DFT results

At the DFT-LDA level, HZO (HfZrO₄) in P2₁/c shows a relative total energy (I-4m2 phase taken as zero) of 10.50 meV atom⁻¹. At the MACE-MPA-0 (machine-learned potential) level, quartz-type germanium dioxide shows a relative total energy (I-4m2 phase taken as zero) of 0.29 meV atom⁻¹.